Computed values

[r2SCAN+rVV10] F₂ on the Ge(100)-(2×1):H surface, one H on every dimer atom, coverage 0.78 per nm², reacted: split into HF (with H from the surface, unbound) and F (on Ge), 1 F-F bond opened: shortest adsorbate–surface F–Ge distance = 1.81 Å, shortest adsorbate–surface F–H distance = 0.95 Å